Simulation summary

BiPd12Ca3 [P4/mmm, #123]; DFT (r2SCAN); states at the Fermi level per eV per atom of its element (Ca 3d) 0.13; states at the Fermi level per eV per atom of its element (Pd 4d) 0.60; states at the Fermi level per eV per atom of its element (Bi 6s) 0.026; states at the Fermi level per eV per atom of its element (Bi 6p) 0.36